Computed values

* KMgCuS2 [P2/c, #13]: r2SCAN meta-GGA shortest distance from Cu to its first shell of neighbours 2.134 Å, longest distance from Cu to its first shell of neighbours 2.134 Å